DFT results

Crystal  Method  Remark  Minimum adsorbate–surface I–Al distance [Å]  Minimum adsorbate–surface I–Cu distance [Å]  Al–Cl bond length in the adsorbate [Å]  Longest Al–I bond in the adsorbed species [Å]
AlClI3 adsorbed on Al/Cu-terminated θ-CuAl2(101)  rev-vdW-DF2  some starts fell apart, so it may be short-lived  3.09  2.79  2.10  2.63